| Crystal | Space group | Method | CIELAB lightness | Redness (a*) | Color parameter b* | CIELAB chroma C* |
|---|---|---|---|---|---|---|
| La2RuRh3 intermetallic | #194 | r2SCAN meta-GGA | 82 | 1 | -1 | 2 |